r2SCAN-D4//ωB97X-D3(BJ) predicts that the gas-phase dissociation mmp → CH3OCH2C(O)CH3 + CH3 (parent molecule: 1-methoxy-2-methyl-2-propoxyl radical) (remark: not checked against measurements) has a bond dissociation energy at 0 K of 0.25 eV. r2SCAN ΔSCF on r2SCAN+rVV10 geometries predicts that a surface Si atom (bonded to 3 Si, and to C of the adsorbate; 0.4 Å below the adsorbate-free surface's top heavy atom) beside intact adsorbed HCHO on bare Si(100), with buckled dimers (p(2×2)) (coverage 0.85 per nm²) has a core-level Si 2p3/2 binding energy (from the vacuum level of the adsorbate-free surface, calibrated to one measured line) of 104.04 eV, a core-level Si 2p3/2 binding-energy shift (relative to the substrate's own line) of -0.20 eV, an initial-state part of the Si 2p3/2 shift (relative to the substrate's own line) of -0.36 eV and a final-state (screening) part of the Si 2p3/2 shift (relative to the substrate's own line) of 0.16 eV. rev-vdW-DF2 gives SiHF2* → SiF2* + H* on the Si-terminated tetragonal MoSi2(112) surface (remark: this method missed its lab check; no saddle, as the path falls straight to the products) an energy of the proposed path's top above the adsorbed reactant of 0.37 eV. r2SCAN on r2SCAN+rVV10 geometries gives a free-standing (111) film of 5 cation layers cut from cubic P-43m ZrO2 (with 2 H2O taken up on each face per 45 Å² cell) (remark: not checked against measurements; the film left that phase as it relaxed, and what it became depends on the search) an excess energy per surface area (mean of both faces, relative to the crystal and free H2O at 0 K) of 0.179 J/m² and an energy relative to the bulk monoclinic (P21/c) phase and free H2O at 0 K of 162.7 meV per cation. hybrid DFT (HSE06) predicts that the Mg–C complex (Mg_Si–C_O) in alpha-quartz silica (charge -1, spin 1/2, about C1 symmetry, nucleus: O with 2 Si at 1.61 to 1.63 Å, 2.88 Å from the atom with the most spin) has a principal ¹⁷O hyperfine value (smallest in size) of -1.93 MHz, a principal ¹⁷O hyperfine value (middle in size) of -2.16 MHz, a principal ¹⁷O hyperfine value (largest in size) of -7.99 MHz and a core-polarization part of the isotropic ¹⁷O hyperfine coupling of 1.23 MHz. LAK on r2SCAN geometries predicts that an In atom (neighbours O at 2.08, 2.11, 2.21, 2.22, 2.26 and 2.58 Å; nearest metal Ga at 3.06 Å; 4.84 Å from the defect) at an O vacancy (charge +1; the missing O was bonded to 1 In, 1 Ga and 1 Zn; nearest metals In at 1.8 Å, Ga at 2.2 Å, Zn at 2.2 Å, Zn at 2.8 Å and Ga at 3.0 Å) in amorphous InGaZnO4 (cooled at 3 K/ps) (remark: not checked against measurements; a learned potential made the glass; it may ionize in a larger cell; the isotropic part lacks core polarization; this form is never the stable one in HSE06) has an isotropic ¹¹⁵In hyperfine coupling of 68.6 MHz, a principal ¹¹⁵In hyperfine value (smallest in size) of 67.8 MHz, a principal ¹¹⁵In hyperfine value (middle in size) of 68.4 MHz and a principal ¹¹⁵In hyperfine value (largest in size) of 69.5 MHz. HSE06 on r2SCAN+rVV10 geometries gives beryllium-substituted bulk GaN in the graphite-like hexagonal phase (sheets held planar, 6.25% of cations substituted, compensated by removing 2.08% of the nitrogen) (zero pressure, one Ga45Be3N47 SQS) (remark: not checked against measurements) an energy relative to the wurtzite phase of 449.5 meV per formula unit. RPBE//rev-vdW-DF2 gives the reaction NH3* → NH2* + H* on Si-terminated CoSi2(111) (remark: not checked against measurements) a reaction energy (each species adsorbed separately) of -0.21 eV. rev-vdW-DF2//r2SCAN+rVV10 predicts that an inhibitor layer of butylamine (bound by BuNH2 → C4H10N* + ½ H2) on clean Cu(111) (1.48 nm² supercell) (remark: r2SCAN+rVV10 missed its lab check on layers' densities and losses) has a reaction energy per added molecule (from 0 to 0.7 per nm²) of -0.15 eV, a reaction energy per added molecule (from 0.7 to 1.3 per nm²) of -0.19 eV, a reaction energy per added molecule (from 1.3 to 2 per nm²) of -0.34 eV, a reaction energy per added molecule (from 2 to 2.7 per nm²) of -0.26 eV, a reaction energy per added molecule (from 2.7 to 3.4 per nm²) of -0.16 eV and a reaction energy per added molecule (from 3.4 to 4 per nm²) of -0.27 eV. ωB97M-V//r2SCAN+rVV10 gives the reaction Hf(Me2amd)2* + F* + H(Me2amd)(g) → Hf(Me2amd)3* + HF(g) (Me2amd = N,N'-dimethylacetamidinate) at a top Hf atom (originally bonded to 5 F and 1 O) on a-HfO2 surface, F surface density 6.7 nm⁻² (1.19 nm² surface cell) (remark: not checked against measurements; a state may be metastable; crowded by its periodic images; one patch of a glass that a learned potential made; the surface is metastable, as it has a lower form) a reaction energy of the ligand's uptake of 0.03 eV. PBE0-D3(BJ)//ωB97X-D3(BJ) predicts that the gas-phase ion-pair formation e⁻ + Si(NMe2)2(OH) → Si(NMe2)(OH)⁺ + NMe2⁻ + e⁻ (remark: not checked against measurements) has a thermochemical threshold energy at 0 K of 9.62 eV. ωB97X-D3(BJ) predicts that gaseous SnH3(CF3) (name: trihydrido(trifluoromethyl)tin) has a Hirshfeld charge on the Sn atom of 0.41 e, a Hirshfeld charge on each H atom of -0.07 e and a Hirshfeld charge on the trifluoromethyl ligand of -0.20 e. ωB97M-V/C-PCM//B3LYP-D4 gives the oxidative attack of H2O2 together with HCl on the Si–Si bond of the silicon model cluster Si(SiH3)F2-SiH3 in water (nonconcerted oxidation, 3 additional explicit H₂O, 1 M preformed etchant complex) (remark: this method missed its lab check) a Gibbs energy barrier at 25 °C (largest rise from the reactants or any minimum reached first) of 88.0 kJ/mol and a log10 of the Eyring rate per bond in s⁻¹ (25 °C, 1 mol/L of preassociated etchant) of -2.6. PBEsol on HSE06 geometries predicts that the O–vacancy complex (O_i–Va_Si) in β-silicon nitride (charge -3, spin 1/2, about Cs symmetry, nucleus: Si with 4 N at 1.73 to 1.75 Å, 2.86 Å from the atom with the most spin) has a net spin on the atom (in its Voronoi cell) of 0.003 electrons. r2SCAN with a full core hole predicts that an O atom (neighbours Ga at 1.92 Å (which has 5 O), In at 2.05 Å (5 O), In at 2.13 Å (5 O)) in In-Ga-Zn oxide (amorphous, 10:1:1 metal atomic ratio) (pristine, quenched model 2, 1 eV broadening, energies calibrated against the measured ZnO peak) (remark: such values missed their lab check; a learned potential made the glass) has an onset of the O K-edge absorption (where the cross-section reaches 0.25 Mb) of 531.54 eV, a centroid of the O K-edge absorption (over 528 to 548 eV) of 538.61 eV, a peak energy of the O K-edge absorption (1st of 4 peaks) of 534.1 eV, a peak energy of the O K-edge absorption (2nd of 4 peaks) of 537.0 eV, a peak energy of the O K-edge absorption (3rd of 4 peaks) of 540.5 eV and a peak energy of the O K-edge absorption (4th of 4 peaks) of 546.0 eV. LAK gives A15 OsNb3 (DFT-r2SCAN optimised crystal structure) a ballistic conductance per area (across the (001) plane) of 0.639 ×10¹⁵ S/m², a ballistic conductance per area (across the (110) plane) of 0.689 ×10¹⁵ S/m² and a ballistic conductance per area (across the (111) plane) of 0.720 ×10¹⁵ S/m².